DFT results

According to CCSD(T)//ωB97X-D3(BJ), electron-impact ion-pair formation of Pt⁺ and F⁻ from gas-phase PtF (remark: not checked against measurements; includes a large, rough spin-orbit shift) has a thermodynamic energy threshold E_thr at 0 K of 8.97 eV. At the r2SCAN level, In interstitial in carbon-doped oxide (SiCOH) with CH3:Si = 2:3 (lowest-energy site per supercell, averaged over supercells) (remark: not checked against measurements; the glass is a bond-switching model; inside a band) shows a (1+/2+) defect level above the top of the valence band of -0.49 eV. According to RPBE//r²SCAN+rVV10, the etch step CCl4(g) → CCl3 (on 2 Ru) + Cl (on 3 Ru), where the CCl3 is held only through its Cl, with no bond from its C to the surface (CCl4 breaking its C-Cl bond) on Ru (0001) surface, no adsorbates (surface unit cell of 1.01 nm²) (remark: not checked against measurements; a far lower form of the product probably exists) has a reaction energy from the separated reactants to the product of -0.83 eV. According to ωB97M(2)//PBE0-D3(BJ), the gas-phase reaction Ta(NtBu)H(NMe2)2 → Ta(NtBu)(NMe2) + HNMe2 (remark: not checked against measurements; the saddle lies below the separated products) has a single-step enthalpy barrier at 298 K of 240.0 kJ mol⁻¹. At the HSE06 ΔSCF on r²SCAN+rVV10 geometries level, an S atom (in C2H5S; bonded to C, and to N and Si of the surface) of reacted EtSH (split into C2H5S (on N and Si) and H (on Si)) on pristine β-Si3N4(0001) (surface coverage 0.67 nm⁻²) (remark: its lab check passed, but had no case like this; the surface is metastable, as it has a lower form; other products may be lower) shows a binding energy Eb of the sulfur 2p3/2 level with respect to the vacuum level of the surface without adsorbates (calibrated to one measured line) of 170.63 eV. According to r²SCAN+rVV10, the antipolar Pbca phase of ZrO2 with Sr substituted on 3.12% of the cation sites and 1.56% of the O sites vacant for charge compensation (-2% biaxial strain relative to the polar phase's (111) plane, lowest-energy orientation for this phase, one Zr31SrO63 SQS cell) has a mean net Bader charge of Sr of 1.59 e, a mean net Bader charge of Zr of 2.68 e and a mean net Bader charge of O of -1.34 e. At the optB88-vdW//rev-vdW-DF2 level, CF4 adsorbed on the W(110) surface (remark: the same calculation in rev-vdW-DF2 missed its lab check on binding energies) shows a ΔG_ads (harmonic approximation, 200 °C, 10 Pa) of 0.84 eV, a ΔG_ads (harmonic approximation, 300 °C, 10 Pa) of 1.04 eV and a ΔG_ads (harmonic approximation, 400 °C, 10 Pa) of 1.24 eV. According to transition-state theory on r²SCAN+rVV10, an individual N atom on the (110) surface of Cu (remark: this method missed its lab check on barriers) has a single-path hopping rate in the second most favourable direction at 25 °C of 1.4e-05 s⁻¹, a single-path hopping rate in the second most favourable direction at 100 °C of 0.054 s⁻¹, a single-path hopping rate in the second most favourable direction at 250 °C of 640 s⁻¹ and a single-path hopping rate in the second most favourable direction at 400 °C of 110000 s⁻¹. According to PBEsol, SrTiO3 (perovskite, 4 f.u. cell, 3 Ba in place of Sr) (lowest arrangement found, (111) film at -2% biaxial strain, space group Pm, pseudocubic axes a ≤ b ≤ c) (remark: the same calculation in r2SCAN+rVV10 missed its lab check; functionals disagree on how polar it is; for one orientation of the dopants; the cell is polar, so this may be a frozen ferroelectric's response; r2SCAN+rVV10 missed a lab check of how strain shifts anatase's soft mode; omits the quantum motion that keeps real SrTiO3 non-polar) has a frequency of the a-polarised soft phonon of 141 cm⁻¹, a soft-mode frequency along the b axis of 158 cm⁻¹, a polar soft-mode frequency ωSM along c of 158 cm⁻¹, a fractional soft-mode contribution to ε_ion along a of 0.16, a soft-mode fraction of the ionic dielectric constant along b of 0.12 and a Δε_soft/ε_ion along c of 0.12. At the r²SCAN ΔSCF on r²SCAN+rVV10 geometries level, an N atom (bonded to 3 C; one of 2 alike) of intact adsorbed 1,3-dimethylimidazol-2-ylidene on Si0.5Ge0.5(100)-(2×1), with one H on each dimer atom (coverage 0.82 per nm²) (remark: one random arrangement of the alloy; at best metastable, as a reacted form is lower; a bond of the surface opens; less sure, as electrons probably drifted into a level that the hole pulls down) shows a binding energy Eb of the nitrogen 1s level with respect to the vacuum level of the surface without adsorbates (calibrated to one measured line) of 406.53 eV. According to ωB97X-D3(BJ), gaseous SnH3(OH)⁻ (doublet, anion of: trihydrido(hydroxo)tin) (remark: the ion is at best metastable) has a θ_max(H–Sn–O) of 160 degrees. At the optB88-vdW//r²SCAN+rVV10 level, the reaction O-H* + MoO2Br2 → O-MoO2Br* + HBr at a full inhibitor layer of aniline (bound by aniline + OH* → C6H6N* + H2O; 4.5 per nm²) on amorphous Al2O3 film surface with an areal OH density of 7.2/nm² (1.11 nm² surface unit cell) (remark: not checked against measurements; one patch of a glass that a learned potential made; the slab has a lower form; the top may be a constrained point on the way into the layer) shows a transition-state level, with the zero of energy at the separated reactants of 1.26 eV and an inhibitor-induced shift in transition-state energy (inhibited minus uninhibited surface, each at its best site) of 2.21 eV. According to HSE06 on r²SCAN geometries, an In atom (neighbours O at 2.05, 2.06, 2.07 and 2.10 Å; nearest metal Ga at 3.16 Å; 2.16 Å from the defect) at an O vacancy (charge +1; the missing O was bonded to 2 In and 2 Zn; nearest metals In at 2.0 Å, Zn at 2.1 Å, In at 2.2 Å, Zn at 2.6 Å and Ga at 3.6 Å) in In-Ga-Zn oxide (amorphous, 5:1:6 metal atomic ratio) (remark: not checked against measurements; a learned potential made the glass; this method's Ga and In couplings were 30 to 70% too small in two measured radicals; the isotropic part lacks core polarization; this form is never the stable one in HSE06) has an isotropic hyperfine constant A_iso of ¹¹⁵In of 266 MHz, an A_min(¹¹⁵In) (hyperfine principal value of smallest magnitude) of 255 MHz, a second-strongest principal hyperfine coupling to the indium-115 nucleus of 256 MHz and a strongest principal hyperfine coupling to the indium-115 nucleus of 286 MHz. At the optB88-vdW//rev-vdW-DF2 level, the reaction Al(EtCp)Cl* → AlCl* + (EtCp)* on Al-terminated RuAl(100) (remark: the same calculation in rev-vdW-DF2 missed its lab check; no saddle, and the path may rise further) shows a forward barrier on the proposed reaction coordinate, measured from the adsorbed reactant of 0.30 eV. At the ωB97M-V//r²SCAN+rVV10 level, the reaction Ga(acac)2* + F* + Hacac(g) → Ga(acac)3* + HF(g) at a top Ga atom (originally bonded to 5 F) on GaF3(01-12) at its fivefold site (2.01 nm² cell) (remark: not checked against measurements; a state may be metastable) shows a reaction energy of the ligand uptake step of 0.98 eV. At the r²SCAN+rVV10 level, Si2Cl6 on α-quartz SiO2(0001) with 9.7 geminal silanols per nm² (molecular adsorption, coverage 0.70 nm⁻²) shows a net charge of the adsorbed species by Bader partitioning of 0.02 e and an adsorbate-induced shift of the vacuum level of -0.03 eV. At the r²SCAN-D4//rev-vdW-DF2 level, solid Bi(C7H14NS2)3 (C7H14NS2 has SMILES CCCCN(CC)C(=S)[S-]) (molecular crystal, sp. gr. P-1, Z(primitive) = 2) (remark: the same calculation in rev-vdW-DF2 missed its lab check on differences between like compounds) shows a sublimation energy excluding zero-point and thermal contributions of 232.4 kJ mol⁻¹, an approximate solid-to-gas enthalpy change at 298 K (static energy change − 2RT) of 227.4 kJ mol⁻¹ and a D4 dispersion correction to the static sublimation energy of 128.2 kJ mol⁻¹. According to rev-vdW-DF2, a 4-atom Ta cluster on bare MgO(100) (lowest form found, unreacted with the surface) (remark: the same calculation in r2SCAN+rVV10 missed its lab check) has a −E_form per atom of the adsorbed cluster, relative to isolated adatoms (positive = stable) of 3.23 eV, an adatom detachment energy (one atom, final state an isolated adatom) of 5.27 eV, an energy per atom relative to the bulk metal of 3.12 eV, an Eb = (E_slab + n E_atom − E_cluster/slab)/n of 5.13 eV and an energy to split into supported clusters of 2 and 2 atoms of 4.67 eV. At the optB88-vdW//PBE0-D3(BJ) level, the gas-phase reaction Ni(CO)4 → Ni(CO)3 + CO (remark: the same calculation in ωB97M-V missed its lab check) shows a molar reaction enthalpy at 298 K of 116.4 kJ mol⁻¹. According to detailed balance with unit sticking on optB88-vdW//rev-vdW-DF2, NO adsorbed on the Ir(211) surface (remark: the same calculation in rev-vdW-DF2 missed its lab check on binding energies) has a lg(k_des/s⁻¹) at T = 200 °C of -13.4, a lg(k_des/s⁻¹) at T = 300 °C of -8.3 and a lg(k_des/s⁻¹) at T = 400 °C of -4.8. At the optB88-vdW//rev-vdW-DF2 level, CH3N(ads) → CH3(ads) + N(ads) on Si-terminated PtSi(011) (axes b < a < c) (remark: not checked against measurements; the surface itself rearranges) shows an energy change of the surface reaction, each species adsorbed on its own of -0.07 eV. At the ωB97M-V//ωB97X-D3(BJ) level, gaseous GeF4(NCMe) (name: (acetonitrile)tetrafluorogermanium) shows a germanium 4s content of the orbital containing the added electron in the fragmented negative ion of 38 %, a fluorine 2p content of the orbital containing the added electron in the fragmented negative ion of 35 %, a germanium 4p content of the orbital containing the added electron in the fragmented negative ion of 20 %, a proportion of the fragmented anion's extra-electron orbital not accounted for by shells occupied in the isolated atoms of 5 % and a root-mean-square radius of the orbital occupied by the excess electron in the dissociated anion of 1.7 Å. At the PBEsol (partly with r²SCAN force constants) + T-matrix and Boltzmann transport level, a vacancy on O's site in ZnInGaO4 (R3m) (ordered configuration, O site (1 Ga, 3 Zn neighbors), charge state q = 0, n_def = 1 × 10²⁰ cm⁻³, T = 300 K, BTE-RTA) (remark: the same calculation in r2SCAN missed its lab check; the real, disordered material conducts heat much less well; a lower structure may have been missed; this charge state may not be the stable one) shows a phonon frequency at 50% cumulative lattice thermal conductivity of 1.3 THz and a MFP at the 50% point of the phonon thermal conductivity accumulation function of 220 nm. According to a mean-field microkinetic model on r²SCAN+rVV10//rev-vdW-DF2 (worse than guessing on published processes), thermal ALD of MoSi2 on Si-terminated tetragonal MoSi2(112) from MoBr4, then SiH2I2 (doses: 10 Pa for 2 s then 100 Pa for 10 s, with 5 s purges) (remark: this model missed its lab check; growth from the precursor alone may be false; some by-products' volatility is assumed; no growth of MoSi2; that may be false, as this functional puts deposition too far uphill; the outcome rests on a by-product's vapour pressure, which is very unsure) has a net Mo gain per ALD cycle at a substrate temperature of 400 °C of 0.028 atoms/nm² and a net Si gain per ALD cycle at a substrate temperature of 400 °C of 0.0097 atoms/nm². According to transition-state theory on rev-vdW-DF2//r²SCAN+rVV10, the reaction SiH2Br2(g) → SiH2Br* + Br* (dissociative adsorption) at two bonded surface atoms (bare Si and bare Si) on (110)-oriented Si with an otherwise H-saturated surface (1.25 nm² surface cell) (remark: r2SCAN+rVV10 missed its lab check on barriers) has a log10 of the reaction rate per free site (s⁻¹) from the gas phase at 1 Torr and 400 °C of 3.8, a log10 of the reaction rate per free site (s⁻¹) from the gas phase at 1 Torr and 600 °C of 3.1, a log10 of the reaction rate per free site (s⁻¹) from the gas phase at 1 Torr and 800 °C of 2.7 and a log10 of the reaction rate per free site (s⁻¹) from the gas phase at 1 Torr and 1000 °C of 2.5. At the r2SCAN level, sulfur substituting for nitrogen (S_N) in 2H-AlN (charge +1, atom: N with 4 Al at 1.91 to 1.93 Å, 4.9 Å from the defect) shows a ground-state Bader charge of N of -2.41 e and a N Bader charge variation ΔQ with respect to the perfect lattice of -0.01 e. According to r2SCAN, NiAl (Pm-3m) (uniaxial strain εzz, z ⊥ (100), εxx = εyy = εxy = 0) (remark: run without spin, though a magnetic state lies lower at the highest stress) has a volumetric strain at a tensile strain of 1.2% of 1.2 %, a volumetric strain at a tensile strain of 3% of 3.0 %, a volumetric strain at a tensile strain of 6% of 6.0 %, a volumetric strain at a tensile strain of 9% of 9.0 %, a volumetric strain at a tensile strain of 12% of 12.0 % and a volumetric strain at a tensile strain of 15% of 15.0 %. At the ωB97M-V//ωB97X-D3(BJ) level, the gas-phase dissociation MgClI⁺ → MgCl⁺ + I (remark: not checked against measurements) shows a D(0 K) of 1.39 eV. According to PBE0-D3(BJ) on r²SCAN+rVV10 geometries, the reaction Si-H + HF → Si-F + H2 of one molecule with one Si-H bond in amorphous hydrogenated silicon with 10 at.% hydrogen content (simulated as H12Si108) (at one 1.49 Å bond picked as typical, with the attacked Si bonded to 2 H and 2 Si, and the leaving H to 1 Si) (remark: the same calculation in r2SCAN+rVV10 missed its lab check on reaction energies; a learned potential made the glass; some cells of the glass have a lower form) has a ΔE_rxn (vs. free molecule + empty glass, by-product removed to the gas phase, negative = favourable) of -0.77 eV. According to scalar-relativistic LDA, a neutral Se atom interacting with a neutral Zr atom in vacuum (lowest unrestricted SCF solution located) (remark: unlike r2SCAN's) has a number of unpaired electrons (nα − nβ) at r = 2.2 Å of 0.00. At the scalar-relativistic r²SCAN level, an isolated pair of neutral N and Cr atoms (lowest electronic state found) shows a highest occupied orbital eigenvalue εH at 0.35 Å of -2.89 eV, a highest occupied orbital eigenvalue εH at 0.4 Å of -2.92 eV, a highest occupied orbital eigenvalue εH at 0.45 Å of -2.93 eV, a highest occupied orbital eigenvalue εH at 0.5 Å of -2.95 eV, a highest occupied orbital eigenvalue εH at 0.6 Å of -3.07 eV and a highest occupied orbital eigenvalue εH at 0.7 Å of -3.04 eV. At the r2SCAN level, a fluorine monovacancy (V_F) in alpha-CaF2 (net charge -1 e) (remark: leaves out electrons in basins with no nucleus) shows a mean Bader charge on 4 Ca atoms at 2.3 Å from the defect centre of 1.54 e, a mean Bader charge on 6 F atoms at 2.8 Å from the defect centre of -0.87 e and a mean Bader charge on 6 F atoms at 3.9 Å from the defect centre of -0.85 e.